V2Li2Se3S (space group #156) | DFT-PBEsol | formation energy: -1.04 eV per atom
Zn3Pt (space group #139) | OFR2 | formation energy: -0.40 eV per atom
Ta5Al6 (space group Cmmm) | DFT (r2SCAN) | formation energy: -0.23 eV per atom
Au5TiAs (space group #123) | DFT (r2SCAN) | formation energy: -0.05 eV per atom
YZnAl (space group P63/mmc) | r2SCAN+SOC | formation energy: -0.53 eV per atom
Mg4CdTe5 (space group P3m1) | hybrid DFT (HSE06) (remark: doubtful: it includes the strain energy of another functional's geometry) | formation energy: -0.94 eV per atom
TiCsSe2 (space group #15) | DFT-PBEsol | formation energy: -1.21 eV per atom
cubic TiSnO3 (space group #221), initial space group: Pm-3m | AM05 | formation energy: -2.28 eV per atom
CaPdSn (space group P21/c) | MS0 (remark: doubtful: it includes the strain energy of another functional's geometry) | formation energy: -0.80 eV per atom
Sn8Ge3Pb5 (space group #6) | SG4 (remark: doubtful: it includes the strain energy of another functional's geometry) | formation energy: 0.18 eV per atom
Ga4Se4TeS (space group #12) | rev-vdW-DF2 | formation energy: -0.40 eV per atom
Pt7Cr3 (space group #12) | hybrid DFT (HSE06) (remark: doubtful: it includes the strain energy of another functional's geometry) | formation energy: -0.36 eV per atom